First-principles data

GGA-PBEsol gives the (010) surface of Sc6NiGa5 (Cmmm) (thickness t = 6.9 Å) a density of electronic states g(E) within roughly 0.2 eV on either side of the Fermi level of 0.915 states/eV per atom. GGA-PBEsol predicts that an Au_i^{0} center in Sr2Au3Bi (Fmmm) (36-atom supercell, elemental reference states) has a ΔEf of 0.8 eV. HSE predicts that the (100) surface of Au2InSn (Pmmn) (8.5 Å film) (remark: doubtful: it includes the strain energy of another functional's geometry) has a surface formation energy of 0.7 J/m². HISS predicts that the (110) surface of SrHN (I4mm) (thickness t = 15.9 Å) has a theoretical VBM–CBM gap of 2.3 eV. r2SCAN+D3(BJ) gives the (010) surface of magnesium orthosilicate (Mg2SiO4) (Fddd) (thickness t = 9.3 Å) an ionization potential (IP) of 7.7 eV. HISS gives the (010) surface of Sr2Bi2O2S3 (C2/m) (thickness t = 7.9 Å) an ionization potential (IP) of 5.4 eV. HSE06+D3(BJ) predicts that a Pt_Ta center in 2Ha-tantalum diselenide (substituted fraction x = 1/8) (remark: doubtful: the cells may differ in a second way, such as a distortion that only some of them made, so their differences needn't come from the stated change) has a density of electronic states g(E) within roughly 0.4 eV on either side of the Fermi level of 0.297 states/eV per atom. r²SCAN predicts that GaBiTe2 (R-3m) has a volume of 31 Å3/atom. MACE-MPA-0 (machine-learned potential) predicts that Ru substituting for Ni in L10 NiPt (P4/mmm) (1 in 16) has a substitutional energy of 0.4 eV. GGA-PBEsol gives a V_Al^{0} center (next to 1 Ag, 2 Al, 3 Cu and 6 Ti) in Ti4AgCu3Al4 (Amm2) (supercell size: 36 atoms) (remark: doubtful) a net spin magnetization integrated over the cell of 12.16 μ_B. GGA-PBEsol predicts that a Cs_Ba center in Ba3Cr2S6 (R-3c) (substituted fraction x = 1/12) (remark: not the ground state) has a net spin magnetization integrated over the cell of 23 μ_B and a maximum local spin moment of 2.711 μ_B. HSE predicts that a Vac_F^{0} center (site 1 of 5) in NaHf2VF11 (C2/m) (supercell size: 30 atoms) has a theoretical largest eigenvalue gap in the neighborhood of the Fermi level of 5.303 eV, a theoretical occupied-unoccupied gap of 2.067 eV, a net spin magnetization integrated over the cell of 7 μ_B and a maximum local spin moment of 2.457 μ_B. MACE-MPA-0+D3(BJ) (machine-learned potential) predicts that Zr2SiGeO8 (I-4m2) has an elastic-constant Debye temperature TD of 621.4 K. GGA-PBEsol predicts that the (110) surface of UAs (Pm-3m) (14.6 Å film) has a magnetic moment of 1.3 μB per atom. HSE gives the (10-10) surface of Nb2PtAl3 (P6_3/mmc) (thickness t = 13.5 Å) a density of electronic states g(E) within roughly 0.2 eV on either side of the Fermi level of 0.344 states/eV per atom. r2SCAN+D3(BJ)-ATM gives a sheet of NaH3O2 (Pbca) (2 layers) a cleavage energy Ecl of 0.4 J/m².